monoclinic strontium magnesium tungsten oxide (Sr2MgWO6) [P21/c, monoclinic] / DFT-r2SCAN / energy spacing of the two uppermost valence bands: 0.00 eV
cubic Ca3AsCl3 [Pm-3m, cubic] / r2SCAN+rVV10 / energy spacing of the two uppermost valence bands: 0.00 eV
monoclinic C2H8AsNO6 [P21/c, monoclinic] / r2SCAN+rVV10 / energy spacing of the two uppermost valence bands: 0.00 eV
Zn2(PO4)(OH) [P-1] / DFT-r2SCAN / energy spacing of the two uppermost valence bands: 0.12 eV